compound  space group  case  functional  remark  result
gallium zinc oxide (amorphous, 1 Ga per 1 Zn)  -  O atom (bonded to 1 Ga and 2 Zn; 3.28 Å from the defect) at an O vacancy (charge +2; the missing O was bonded to 1 Ga and 3 Zn; nearest metals Ga at 2.5 Å, Zn at 2.6 Å, Zn at 2.7 Å, Zn at 2.8 Å and Ga at 3.6 Å)  HSE06 on r²SCAN geometries  such values missed their lab check; a learned potential made the glass; includes a lasting rearrangement of the glass  oxygen-17 quadrupolar coupling C_Q 5.69 MHz
clean Si0.75Ge0.25(001)-2×1  -  band of the Si-H stretch of SiH bonded to two Cl and Si (one mode per cell) at the reacting site after the step SiH2Cl2(g) → SiHCl2* + H* (at the two atoms of one dimer (bare Si and bare Si)), cell area 2.4 nm²  rev-vdW-DF2  the product may have lower forms  average length of the stretching bonds 1.494 Å
amorphous In-Ga-Zn-O (In:Ga:Zn = 2:1:2)  -  O atom (bonded to 1 In, 1 Ga and 1 Zn at 1.81 to 2.08 Å), quenched sample no. 2, free of defects  r²SCAN with semicore states  such values missed their lab check; a learned potential made the glass  oxygen-17 quadrupolar coupling C_Q 4.07 MHz
HfP2  Pnma  r2SCAN structure, axes b < a < c  HSE06  -  mean Fermi velocity vF 5.56 ×10⁵ m/s
reaction CoF(NH2)(g) + e⁻ → CoF⁺(g) + NH2(g) + 2e⁻  -  -  B2GP-PLYP-D3(BJ)//ωB97X-D3(BJ)  not checked against measurements  thermochemical threshold at 0 K 12.15 eV
SiCl2CH3* dissociation to SiClCH3* + Cl* at the (0001) surface of cobalt  -  -  RPBE//rev-vdW-DF2  not checked against measurements  ΔEr (each adsorbed species calculated separately) -0.42 eV
4H-silicon carbide  -  aluminum substituting for carbon (Al_C), 4H polytype, C(h) site, q = -1, no phonon-carrier scattering, defect concentration 1×10²⁰ cm⁻³, directionally averaged  HSE06 (partly with r²SCAN force constants) + T-matrix and Boltzmann transport  the same calculation in r2SCAN missed its lab check on dopants that give free carriers; the defect's scattering is probably a little low; from a small supercell, whose images affect the defect strongly  lattice thermal conductivity at 300 K with defect scattering from force-constant changes only 236 W/(m·K)
gaseous TaO2F  -  name: fluorodioxotantalum  ωB97M-V//ωB97X-D3(BJ)  -  O 2p contribution to the orbital from which the electron is removed in vertical ionisation 98 %; r_rms of the orbital vacated on vertical ionisation 1.6 Å
Ru(0001)-p(2×2)-O (θ = 1/4, hcp sites)  -  Si atom (bonded to N and 3 C) of intact adsorbed SiMe3(NEt2), adsorbed at a surface density of 0.99 × 10¹⁴ per cm²  RPBE ΔSCF on r²SCAN+rVV10 geometries  its lab check passed, but had no case like this; the hole is probably overscreened in this small cell  Si 2p3/2 core-level binding energy (CLBE, Fermi-level reference, aligned to one measured peak) 100.50 eV
H loss from CH3N* to give CH2N* and H* on the Si-terminated (210) facet of HfSi (axis convention b < c < a)  -  -  harmonic transition-state theory on RPBE//rev-vdW-DF2  -  log10 kf(200 °C) in s⁻¹ 2.5; log10 kf(300 °C) in s⁻¹ 4.3; log10 kf(400 °C) in s⁻¹ 5.5; common logarithm of the rate constant of the back reaction in s⁻¹ per site, at 300 °C and unit coverages 10.1
polar o-phase (Pca21) ZrO2 (011) film with 8 layers of metal ions and vacuum on both sides  -  c as the polar axis, O exchanged for F on the negative surface and F⁻ adsorbed on the positive surface, 1 of each per 1×2 cell of area 76 Å²  r²SCAN+rVV10  not checked against measurements; it may have no barrier to the lower form; only metastable  effective coordination number CN_eff for cation plane 7, starting from the surface with positive polarization charge 6.2; effective coordination number CN_eff for cation plane 8, starting from the surface with positive polarization charge 5.2
gaseous GeH(NH2)3  -  name: triaminogermane  ωB97X-D3(BJ)  -  Hirshfeld charge on Ge 0.46 e; Hirshfeld charge on the terminal H atom bonded to the central Ge -0.07 e; net Hirshfeld charge per NH₂ group -0.14 e
a-SiO2 (4.1 OH/nm²)  -  reaction O-[C8H11O2Si]* + Ru(EtCp)2 → O-Ru(EtCp)* + [C8H11O2Si]EtCp (Ru(EtCp)2 = bis(ethylcyclopentadienyl)ruthenium) at a full inhibitor layer of trimethoxy(phenyl)silane (bound by SiPh(OMe)3 + H* → SiC8H11O2* + CH4O; 2.1 per nm²), less one molecule per cell,, in-plane cell area 1.45 nm², pressure of the gas 10 Pa  transition-state theory on optB88-vdW//r²SCAN+rVV10  not checked against measurements; a higher saddle may lie on the way; from a constrained structure, not a true saddle; one patch of a glass that a learned potential made; the reference layer relaxed to a lower form; the slab has a lower form; with estimated vibrations  common logarithm of the net per-site reaction rate in s⁻¹ at 150 °C, competition from other reactions ignored -41.4; common logarithm of the net per-site reaction rate in s⁻¹ at 250 °C, competition from other reactions ignored -33.6; common logarithm of the net per-site reaction rate in s⁻¹ at 350 °C, competition from other reactions ignored -28.5
(2×1)-reconstructed Si(100) surface with each dimer atom capped by one H  -  C atom (in C4H9O; bonded to 2 H and 2 C; one of 2 alike) of reacted butanal (turned into C4H9O (with H from the slab, on Si)), adsorbed at a surface density of 0.85 × 10¹⁴ per cm²  PBEsol ΔSCF on r²SCAN+rVV10 geometries  not checked against measurements; other products may be lower  core-level C 1s binding-energy shift (relative to C bonded to 2 H and 2 C in gaseous butanal, 1.52 and 1.52 Å from its heavy neighbours) -1.70 eV
vacuum-separated HfO2 (101) slab containing 5 cation planes and constructed from the tetragonal structure (space group P42/nmc)  -  planes indexed using lattice constants 3.6, 3.6, 5.2 Å, after adsorption of 1 HF on each face of the 45 Å² cell  r²SCAN+rVV10  the same calculation in HSE06 missed its lab check; sensitive to the arrangement of H; the k-mesh can miss a band edge  depth of the bulk valence band maximum below the average of the two surface vacuum levels 7.87 eV
a 4-atom Mo cluster on W(110)  -  unreacted with the surface  PBEsol  the same calculation in r2SCAN+rVV10 missed its lab check  energy of the heaped or upright form less the flat-lying form 2.45 eV
threefold-coordinated Si with two C and one N neighbours and an unpaired dangling bond, near the nitrided SiO₂/4H-SiC(112̄0) interface  -  0.6 Å into the 4H-SiC from interface 1, total charge 0, reaction: Si• + HF → Si-F + H  HISS  one path at one site in one model; not checked against measurements  forward energy barrier 0.93 eV
glassy GeO2  -  reaction Ge-O + HF → Ge-F + H-O of one molecule with one Ge-O bond, at one 1.76 Å bond picked as typical, with the attacked Ge bonded to O at 1.75, O at 1.76, O at 1.77 and O at 1.77 Å, and the leaving O to 2 Ge at an angle of 126° to the bond, with the molecule beside it, before it reacts  r²SCAN+rVV10  a learned potential made the glass  net Bader charge of the germanium atom under attack 2.49 e; Bader charge on the leaving O atom -1.24 e; q_Bader(F of the molecule) -0.81 e; q_Bader(transferred H) 0.76 e
subsurface interstitial H in stepped Mo(321)  -  8 H* per cell, areal density 14.4 nm⁻², weakest-binding one moved to its minimum-energy site 2.15–4.3 Å under the surface, other H* staying adsorbed  BEEF-vdW on rescaled rev-vdW-DF2 geometries  the same calculation in rev-vdW-DF2 missed its lab check on pure metals  relative energy (on-surface hydrogen taken as zero) 1.04 eV
CH3CC* → CH3C* + C* on Ru/Si-terminated RuSi(110) (CsCl structure)  -  -  r²SCAN+rVV10//rev-vdW-DF2  not checked against measurements  ΔEr (each adsorbed species calculated separately) 0.52 eV
cyclo-CH(O)CH2CHCHCHCHCH2CH adsorption structure on Cu(111)  -  -  RPBE//rev-vdW-DF2  the same calculation in rev-vdW-DF2 missed its lab check  formation energy relative to H2O(g), CH4(g) and H2(g) 12.55 eV
CH3CH2C(ads) → CH3CHC(ads) + H(ads) on NiSi(111) with mixed Ni/Si termination  -  -  harmonic transition-state theory on rev-vdW-DF2  this method missed its lab check on barriers  log10 kf(200 °C) in s⁻¹ 6.2; log10 kf(300 °C) in s⁻¹ 7.3; log10 kf(400 °C) in s⁻¹ 8.1; common logarithm of the rate constant of the back reaction in s⁻¹ per site, at 300 °C and unit coverages 4.7
bare CoSi2(111), ending in a Si-Co-Si trilayer  -  C atom (bonded to 3 H and Al; one of 2 alike) of intact adsorbed AlMe3, coverage 0.91 per nm²  RPBE ΔSCF on r²SCAN+rVV10 geometries  not checked against measurements; at best metastable, as a reacted form is lower  chemical shift of the carbon 1s binding energy relative to carbon bound to 3 H and Al in vapour-phase trimethylaluminium, after adding the work function that the surface has before adsorption -1.48 eV
cubic WN (tungsten mononitride)  Pm-3m, cubic  interstitial fluorine (F_i), host N forced off its site and replaced there by F, exposed to 1 bar F2 gas, compound formation suppressed  RPBE on rescaled r²SCAN geometries  not checked against measurements; the lowest interstitial has a host atom off its site, which may take a high barrier to reach; in the undisturbed crystal it would dissolve less, bind to vacancies much more strongly and perhaps move faster; beyond the dilute limit, so only a formal value  base-10 logarithm of the solid solubility of fluorine at 100 °C in atoms per matrix atom 0.2; base-10 logarithm of the solid solubility of fluorine at 400 °C in atoms per matrix atom -1.7